DFT results

| formula | symmetry | method | formation energy from the elements [eV atom⁻¹] |
|---|---|---|---|
| Ti₅Sn₃Se | No. 193 | r2SCAN meta-GGA | -0.59 |